BEEF-vdW run on TaRuPtPd in Pmmm, neutral Ru antisite on the Ta site (Ru_Ta), pure-element reservoirs, 32-atom supercell (remark: doubtful: it includes the strain energy of another functional's geometry) finished: E_form = 3.09 eV
HSE06 run on MgCdZn8Te10 in P1, neutral H at an interstitial site (H_i), pure-element reservoirs, 40-atom supercell (remark: doubtful: it includes the strain energy of another functional's geometry) finished: E_form = 2.34 eV
rVV10 run on Hf3S4Se2 in P31m, neutral S vacancy (site 1 of 2), 27-atom cell, from the pure elements finished: E_form = 4.04 eV
WC run on BaSrTe2 in R-3m, neutral Ba self-interstitial (Ba_i), pure-element reservoirs, 28-atom supercell (remark: doubtful: it includes the strain energy of another functional's geometry) finished: E_form = 2.71 eV